## cubic GaAs, +2.25% shear, axes [001] and [110]
r2SCAN results
E_strained − E_unstrained: 2.169 meV atom⁻¹
shear stress: 1.358 GPa

## triclinic Sc4La3BiO12 (P1), under biaxial strain of -2% in the (001) plane
PBEsol results
E_strained − E_unstrained: 7.605 meV atom⁻¹
direction-averaged in-plane stress σ_ip (positive for tension): -4.767 GPa

## tetragonal LiAg2SbS4 (I-4), ε_[110] = +0.5%, uniaxial
PBEsol results
E_strained − E_unstrained: 0.080 meV atom⁻¹
longitudinal stress in uniaxial tension (+) or compression (−): 0.227 GPa

## wurtzite MgTe (P63mc), under biaxial strain of +1.5% in the (0001) plane
PBEsol results
E_strained − E_unstrained: 2.683 meV atom⁻¹
direction-averaged in-plane stress σ_ip (positive for tension): 0.846 GPa

## 2H-CuAlO2 (P63/mmc), (11-20) biaxial strain, ε_∥ = +2%, ε_⊥ = 0
rigid-ion Morse (force field) results
E_strained − E_unstrained: 13.15 meV atom⁻¹
direction-averaged in-plane stress σ_ip (positive for tension): 10.04 GPa

## Sn2GePb5 (Cmm2), +3% biaxial strain in the (001) plane
PET-OMAD-S (machine-learned potential) results
E_strained − E_unstrained: 6.380 meV atom⁻¹
direction-averaged in-plane stress σ_ip (positive for tension): 0.890 GPa

## HfRhNiCu (Pmmm), +1.6% biaxial strain in the (001) plane
r2SCAN results
remark: doubtful
E_strained − E_unstrained: 6.551 meV atom⁻¹

## Ba2Ag5LaSe5S (Cm), +1% biaxial strain in the (010) plane, other dimensions held
PBEsol results
E_strained − E_unstrained: 1.815 meV atom⁻¹
direction-averaged in-plane stress σ_ip (positive for tension): 1.144 GPa

## SrSnV2O8 (P-3m1), -3% biaxial strain in the (11-20) plane
PBEsol results
E_strained − E_unstrained: 10.21 meV atom⁻¹
direction-averaged in-plane stress σ_ip (positive for tension): -3.583 GPa

## trigonal AlB2P3 (P3m1), ε_[0001] = -0.75%, uniaxial
OFR2 results
E_strained − E_unstrained: 0.831 meV atom⁻¹
longitudinal stress in uniaxial tension (+) or compression (−): -2.299 GPa

## monoclinic PbSn2ZnS4 (Cm), under biaxial strain of -3% in the (100) plane
PBEsol results
E_strained − E_unstrained: 7.817 meV atom⁻¹
direction-averaged in-plane stress σ_ip (positive for tension): -1.768 GPa

## orthorhombic ordered AlP0.5Sb0.5 (Pmc21), under uniaxial strain of +2.4% in the [001] direction, other dimensions fixed
r2SCAN results
E_strained − E_unstrained: 6.426 meV atom⁻¹
longitudinal stress in uniaxial tension (+) or compression (−): 3.425 GPa

## orthorhombic ordered Sc0.5In0.5N (Pmmn), ε_[001] = -3%, uniaxial
r2SCAN results
E_strained − E_unstrained: 11.51 meV atom⁻¹
longitudinal stress in uniaxial tension (+) or compression (−): -10.18 GPa

## monoclinic Al2Se5 (C2/m), ε_[010] = -3%, uniaxial
HSE06+D3(BJ) results
E_strained − E_unstrained: 7.071 meV atom⁻¹
longitudinal stress in uniaxial tension (+) or compression (−): -3.299 GPa

## hexagonal ZrS2 (P63mc), under biaxial strain of -4.5% in the (0001) plane
LDA results
E_strained − E_unstrained: 51.56 meV atom⁻¹
direction-averaged in-plane stress σ_ip (positive for tension): -9.322 GPa

## tetragonal scheelite BiVO4 (I41/a), under biaxial strain of +2% in the (001) plane
MACE-MPA-0 (machine-learned potential) results
E_strained − E_unstrained: 6.312 meV atom⁻¹
direction-averaged in-plane stress σ_ip (positive for tension): 3.694 GPa